Computed values

Formula; Theory; Remark; Standard reduction potential vs. SHE [V]
aqueous half-reaction [MoCl(OH)4(H2O)]⁻ + H⁺ + e⁻ ⇌ [MoCl(OH)3(H2O)2]⁻; ωB97M-V/C-PCM//B3LYP-D4 with no outer waters; "the same calculation in ωB97M-V/SMD missed its lab check; a structure keeps a stray imaginary mode"; -0.56